Calculated properties

Formula, Space group, Theory, Remark, Result
Mg₆BeSe₃Te₄, #160, r2SCAN meta-GGA, -, hole conductivity effective mass (directional harmonic mean) 0.580 m_0
Mg₅InSi, #123, r2SCAN meta-GGA, -, intrinsic resistivity at 300 K 10.9 μΩ-cm
AlGa₃Te₆, #1, HSE06 hybrid DFT, -, calculated electronic band gap 0.97 eV
ZrAuHg₄, #191, HSE06 hybrid DFT, without LO-TO splitting, highest Γ-point phonon frequency 135 cm-1